TiHf2NbC4 [P2/m], neutral Nb vacancy, 32-atom cell
functional: HSE06 hybrid DFT
electronic density of states near the Fermi level (within about 0.4 eV): 0.195 states/eV per atom

Zr6NO [R-3], Se on the N site, 1 in 4
functional: mBEEF
electronic density of states near the Fermi level (within about 0.4 eV): 0.604 states/eV per atom

Ca2Zn4Ga3Si [P-4m2]
functional: HISS
electronic density of states near the Fermi level (within about 0.4 eV): 0.245 states/eV per atom

Ta5Nb3C2N2 [P3m1], Hf on the Nb site (site 1 of 3), 1 in 12
functional: optB88-vdW
electronic density of states near the Fermi level (within about 0.4 eV): 0.375 states/eV per atom